compound, space group, functional, bulk modulus [GPa]
N2Sc3Sn2Ti, "P3m1, No. 156", MACE-MPA-0 (machine-learned potential), 108
CoPt2Si6, "P-3m1, No. 164", PET-OMat-S (machine-learned potential), 150